As3 Se4 [#12] / r²SCAN+rVV10 / volume 23.1 Å³/atom
In6 S19 Sn8 [#1] / r²SCAN / density 4.89 g/cm³
Ba2Pd6CuSb [C2/m] / r²SCAN / absorption of a small sphere in water (400 to 700 nm) 18 μm²/μm³ / absorption of a small sphere in water (700 to 1350 nm) 5.7 μm²/μm³
ordered Mn₂Ga₀.₅Al₂.₅ [#12] / r²SCAN / log moment slope with log volume 1.17 / hydrostatic bulk modulus 90.5 GPa
Sb2O5 [Cmmm], 121Sb Mössbauer spectrum / r²SCAN / isomer shift against InSb (Sb) 9.54 mm/s / quadrupole coupling (Sb) 5.59 mm/s / field gradient Vzz (Sb) -12.7 ×10²¹ V/m² / field gradient's asymmetry (Sb) 0.67
La7 Sr1 [#225] / r²SCAN / plasma frequency 2.68 eV / rms Fermi velocity 2.91 ×10⁵ m/s / resistivity times mean free path 21.8 ×10⁻¹⁶ Ω m²
Co2 Ga1 Ni2 [#166] / r²SCAN / width of hyperbolic range 0.00 eV / mean interband ε2 from 800 to 2500 nm 51
Mo3 Ta1 W2 [#123] / r²SCAN / field gradient Vzz (Ta) 3.75 ×10²¹ V/m² / field gradient's asymmetry (Ta) 0.00 / quadrupole coupling size (Ta) 287 MHz / highest NQR line (Ta) 61.6 MHz / field gradient Vzz (W) -2.33 ×10²¹ V/m² / field gradient's asymmetry (W) 0.00